crystal	system	theory	remark	lower limit of log10 r_uptake(Cu(111)) − log10 r_uptake(Ta2O5) at 150 °C	lower limit of log10 r_uptake(Cu(111)) − log10 r_uptake(Ta2O5) at 250 °C	lower limit of log10 r_uptake(Cu(111)) − log10 r_uptake(Ta2O5) at 350 °C	orders of magnitude by which uptake on Cu(111) is faster than on Ta2O5 at 150 °C, upper limit	orders of magnitude by which uptake on Cu(111) is faster than on Ta2O5 at 250 °C, upper limit	orders of magnitude by which uptake on Cu(111) is faster than on Ta2O5 at 350 °C, upper limit
clean Cu(111) surface versus an a-Ta2O5 surface with 4.7 OH groups per nm²	initial uptake of HfCl4 after the inhibitor butylphosphonic acid (100 Pa; a full layer wherever it stays), P_prec = 10 Pa	transition-state theory on rev-vdW-DF2//r²SCAN+rVV10 (no better than guessing on published processes)	this method missed its lab check on sticking probabilities; first steps on ideal surfaces, not a film's selectivity; one patch of a glass that a learned potential made; the limits are for a further step that takes 1 s or no time; the slab has a lower form; this approach missed its lab check on selectivity; uptake on Cu(111) is rough; uptake on Ta2O5 may be too low	-6.1	-7.2	-7.9	0.4	0.6	0.7